First-principles data

crystal & space group & case & functional & remark & energy of substitution [eV] \\
\hline
Li₂Mg₂BiAs & P4̄m2 & Cu-for-Mg substitution (Cu_{Mg}), 1/8 substitution & vdW-DF3-opt2 & doubtful: it includes the strain energy of another functional's geometry & 1.66 \\
Ca3Pd9B2Ge & P-3 & La substituting for Ca (12-fold site), 1 in 9 & r²SCAN & - & -0.34 \\
HfZrIr4Zn2 & P4/mmm & Sc substituting for Zr, 1 in 4 & r²SCAN+SOC & doubtful: it includes the strain energy of another functional's geometry & -0.04 \\
Ba₂SrMg & P4/mmm & In-for-Mg substitution (In_{Mg}), 1/8 substitution & r²SCAN & - & -1.13 \\
Ga₈Ge & C2/m & Li-for-Ga substitution (Li_{Ga}) (next to 8 Ga and 1 Ge), 1/24 substitution & HSE06 & doubtful & -0.55 \\
L12 Fe₃Pt & Pm3̄m & Au-for-Pt substitution (Au_{Pt}), 1/8 substitution & AM05 & doubtful: it includes the strain energy of another functional's geometry & 0.69 \\
SnSiGe₂ & P4̄m2 & Ga-for-Si substitution (Ga_{Si}) (site 1 of 2), 1/8 substitution & r²SCAN+SOC & doubtful: it includes the strain energy of another functional's geometry & -0.02 \\
Ag₂Al₂STe₃ & C2 & Br-for-S substitution (Br_{S}), 1/4 substitution & MS0 & doubtful: it includes the strain energy of another functional's geometry & 1.99 \\
Nb₅Si₃ & Fmmm & Cr-for-Nb substitution (Cr_{Nb}) (4-fold site), 1/20 substitution & r²SCAN+rVV10 & - & 0.84 \\
Ge2Sb4S3Te5 & Cm & Se substituting for S (site 1 of 3), 1 in 9 & LDA & doubtful: it includes the strain energy of another functional's geometry & 0.23 \\
ScRh₂NiB & P4/mmm & Ru-for-Rh substitution (Ru_{Rh}), 1/12 substitution & LDA & doubtful: it includes the strain energy of another functional's geometry & 0.87 \\
Cd₄Zn₄S₅Te₃ & P3m1 & Cl-for-S substitution (Cl_{S}) (site 5 of 5), 1/15 substitution & r²SCAN+rVV10 & - & 0.81 \\